Simulation summary

Within LDA, an atomically thin sheet of MoSe2 (bilayer, one layer rotated by 180°, Se at the hollow site) is found to have an electron affinity of 4.2 eV. A sheet of SnS2 was studied in LDA, where its electron affinity equals 5.5 eV. An atomically thin sheet of Bi2SeTe2 (bilayer, one layer rotated by 180°, Te directly above Te) was studied in LDA, where its electron affinity equals 4.8 eV.